DFT (r2SCAN) run on Pb16Tm7LuSb8O48 (100) (C2) finished: surface energy = 0.84 J/m²
DFT (r2SCAN) run on Au2GaBO4 (121) (I-4) (remark: perhaps lowered by a distortion) finished: surface energy = 0.18 J/m²
DFT (r2SCAN) run on Ba5Bi2O2 (010) (Pnma) finished: surface energy = 0.39 J/m²
DFT (r2SCAN) run on Sr3Pd7B2 (R-3m), (0001) surface finished: surface energy = 0.96 J/m²
DFT (r2SCAN) run on Ba3Rh4Sn4 (110) (I-43m) finished: surface energy = 0.85 J/m²
DFT (r2SCAN) run on Ta6Nb (R-3), (32-51) surface finished: surface energy = 2.75 J/m²
DFT (r2SCAN) run on TiMn2 (P63/mmc), (0001) surface finished: surface energy = 2.55 J/m²
DFT (r2SCAN) run on CrCo4 (I4/m), (120) surface finished: surface energy = 2.49 J/m²
DFT (r2SCAN) run on potassium thioantimonate (310) (I-43m) (remark: perhaps lowered by a distortion) finished: surface energy = 0.40 J/m²
vdW-DF-cx run on TaTe5 (Cmcm), (041) surface finished: surface energy = 0.23 J/m²
DFT (r2SCAN) run on Ca16TiGe15O48 (010) (P-1) finished: surface energy = 1.37 J/m²
r²SCAN+rVV10 run on Ag2CdSiSe2S2 (C2), (100) surface (remark: may be polar) finished: surface energy = 1.07 J/m²
DFT (r2SCAN) run on LaNi2P2 (001) (I4/mmm), no spin finished: surface energy = 1.21 J/m²
DFT (r2SCAN) run on ZrVMo (Imma), (101) surface finished: surface energy = 2.49 J/m²
DFT (r2SCAN) run on silver tellurate (10-2) (C2/c) finished: surface energy = 0.68 J/m²
DFT (r2SCAN) run on TaGe (210) (Pnma) finished: surface energy = 0.84 J/m²